- Sn(NMe2)4 adsorbed on hydroxylated anatase TiO2(001), with 4.7 terminal OH per nm², undissociated, 0.78 molecules/nm²: r2SCAN+rVV10 (remark: the real surface's reconstruction is left out) deformation energy of the surface 1.76 eV, E_def(adsorbate) 1.25 eV, interaction energy of the deformed adsorbate and surface -4.78 eV, nonlocal vdW term of the adsorption energy -1.08 eV
- amorphous InGaZnO4 of low density (5.24 g/cm³), Zn atom (bonded to 4 O at 1.94 to 2.00 Å), defect-free, quenched sample 5: LAK on r2SCAN geometries (remark: such values missed their lab check; a learned potential made the glass) QCC C_Q for Zn-67 -10.3 MHz